Calculated properties

| compound | case | method | remark | result |
|---|---|---|---|---|
| cluster of 3 Nb atoms on Ru(0001) | most stable isomer lying flat on the surface | r2SCAN+rVV10 | - | shortest Nb-Nb distance within the cluster 3.18 Å; shortest distance to a surface Ru atom 2.31 Å; net Bader charge on the cluster 2.25 e; net Hirshfeld spin moment on the cluster 0.0 μB; adhesion energy against the free cluster frozen in this shape (positive if bound) 16.75 eV |
| CF₂ adsorbed on amorphous SiO₂ with 2.1 OSiMe3 and 2.1 OH per nm² | coverage 0.69 per nm², reacted: CHF2 (with H from the surface, on C) | RPBE-D3//r2SCAN+rVV10 | not checked against measurements; one small patch, and a learned potential made the glass; the surface is metastable, as it has a lower form; other products may be lower | reactive adsorption energy from the gas (negative if exothermic) -2.58 eV |
| low-density amorphous structure of InGaZnO₄ at 4.75 grams per cubic centimetre | In atom (with a share of the trapped electrons; neighbours O at 2.08, 2.19 and 2.24 Å; nearest metal Zn at 2.59 Å; 1.79 Å from the defect) at an O vacancy (charge 0; the missing O was bonded to 2 In and 1 Zn; nearest metals In at 1.8 Å, Zn at 2.2 Å, In at 2.5 Å, Ga at 3.3 Å and In at 3.6 Å) | HSE06 on r2SCAN geometries | such values missed their lab check, which had only other elements; a learned potential made the glass; includes a lasting rearrangement of the glass | quadrupole coupling C_Q of ¹¹⁵In -362 MHz; field-gradient asymmetry η 0.63 |
| amorphous Ga₂O₃ with one O atom replaced by F | O site with O–Ga bonds of 1.86, 1.89 and 1.96 Å before defect formation, εF at the CBM, μ = ½E(F₂) and ½E(O₂) | HISS | a learned potential made the glass; not checked against measurements; one site in one model; includes a lasting rearrangement of the glass | formation energy (charge -1) 0.32 eV |
| interstitial H in amorphous In-Ga-Zn oxide (In:Ga:Zn = 1:4:1) | 174-atom sample no. 6 | HSE06 | a learned potential made the glass; not checked against measurements; the RPA puts such levels lower in energy | transition level below conduction band (+1/-1, between each charge's most stable site, counting only the hydride at -1) -0.37 eV; transition level below conduction band (+1/-1, between each charge's most stable site) -0.09 eV |
| ionizing collision of an electron with a free Si(O)H(OH) molecule producing SiO(OH) + H⁺ + 2e | - | r2SCAN-D4//ωB97X-D3(BJ) | not checked against measurements | thermochemical threshold energy at 0 K 17.16 eV |
| dissociative ionization of gaseous YCl₂(SH) by electron impact to give YCl₂ + SH⁺ + 2 e⁻ | - | ωB97M-V//ωB97X-D3(BJ) | not checked against measurements | thermochemical threshold energy at 0 K 14.45 eV |
| Cu + Pd system (two neutral atoms in free space) | lowest-energy electronic solution found, interaction potential in units of the bare nucleus–nucleus Coulomb energy | scalar-relativistic r2SCAN | not checked against measurements | screening function (0.7 Å apart) 0.0215; screening function (0.8 Å apart) 0.0145; screening function (0.9 Å apart) 0.0100; screening function (1 Å apart) 0.00693; screening function (1.1 Å apart) 0.00476; screening function (1.2 Å apart) 0.00323 |
| freestanding HfO₂ membrane with (001) faces and 6 cation layers, derived from the monoclinic P21/c polymorph | pristine surfaces, ε_biaxial = -1.5% | r2SCAN+rVV10 | not checked against measurements; the k-mesh can miss a band edge | electron affinity (from the bulk band edge, mean of both faces) 3.34 eV |
| the reaction MoCp(CO)2(NO)* → MoCp(CO)(NO)* + CO* on Mo(111) | - | rev-vdW-DF2 | it probably has a faster way to split | Mo-C distance in the transition state (breaking bond) 2.63 Å; magnitude of the transition state's imaginary frequency (rigid slab) 120 cm-1; net Bader charge on the adsorbate in the transition state -2.82 e; zero-point correction to the forward barrier -0.03 eV |
| W (110), bare | reaction Zr(NMe2)4 → C8H23N4Zr* + H* (by C-H scission; Zr(NMe2)4 = tetrakis(dimethylamido)zirconium) at a full inhibitor layer of acetic acid (bound by AcOH → C2H3O2* + ½ H2; 7.4 per nm²), less one molecule per cell,, 1.48 nm² supercell | rev-vdW-DF2//r2SCAN+rVV10 | not checked against measurements; a product has no bond to the surface, and might desorb | reaction energy (from the separated reactants to the adsorbed products) 0.69 eV |
| bare Ru(0001) versus methylated amorphous SiO2 (a model of SiOCH), with 2.8 Si-CH3 and 1.4 OH per nm² | initial uptake of tricarbonyl(trimethylenemethane)ruthenium after the inhibitor benzotriazole (100 Pa; a full layer wherever it stays), precursor at 10 Pa | transition-state theory on optB88-vdW//r2SCAN+rVV10 (no better than guessing on published processes) | r2SCAN+rVV10 missed its lab check on sticking probabilities; first steps on ideal surfaces, not a film's selectivity; one patch of a glass that a learned potential made; the limits are for a further step that takes 1 s or no time; the slab may have a lower form; this approach missed its lab check on selectivity; uptake on Ru(0001) is rough; uptake on SiOCH may be too low | lower limit of log10 of the uptake rate on Ru(0001) over that on SiOCH (250 °C) 7.5; lower limit of log10 of the uptake rate on Ru(0001) over that on SiOCH (350 °C) 7.0; upper limit of log10 of the uptake rate on Ru(0001) over that on SiOCH (250 °C) 9.1; upper limit of log10 of the uptake rate on Ru(0001) over that on SiOCH (350 °C) 10.5 |
| amorphous Al2O3 with 7.2 OH per nm² | reaction InMe3 → InC2H6* + CH3* (InMe3 = trimethylindium), 1.11 nm² cell, gas at 10 Pa | transition-state theory on optB88-vdW//r2SCAN+rVV10 | r2SCAN+rVV10 missed its lab check on sticking probabilities; includes a surface proton's move; one patch of a glass that a learned potential made; the product can fall back, so it assumes a further step that takes 1 s; the slab has a lower form | log10 of the net rate per site in s⁻¹, ignoring competing reactions (150 °C) 0.1; log10 of the net rate per site in s⁻¹, ignoring competing reactions (250 °C) -2.8; log10 of the net rate per site in s⁻¹, ignoring competing reactions (350 °C) -4.8; log10 of the net rate per site in s⁻¹, ignoring competing reactions (450 °C) -6.2 |
| single Cu adatom at an Sb-substituted A-type step of Cu(111), with every second edge atom replaced by Sb | - | r2SCAN+rVV10 | this method missed its lab check on metal adatoms; the added element's arrangement is assumed; one such structure, met by chance | adsorption energy from the free atom, once it has entered or rearranged the surface -3.942 eV |
| clean Si(111)-2×2 with adatoms | band of the antisymmetric Sn-H stretch of SnH3 bonded to Si (2 modes per cell) at the reacting site after the step SnH4(g) → SnH3* + H* (at an adatom and the nearest rest atom (bare Si and bare Si)), cell area 1.5 nm² | PBEsol | not checked against measurements; the product may have lower forms | infrared intensity (per cell, field normal to the surface) 0.2 km/mol |
| the reaction AlCpI2* → AlCpI* + I* on Al/Co-terminated CoAl(110) | - | rev-vdW-DF2 | this method puts whole depositions too far uphill; a bond is so stretched that an adsorbate may be little more than its pieces; close to its periodic image, so may depend on the cell's size | reaction energy (each species adsorbed separately) -0.01 eV |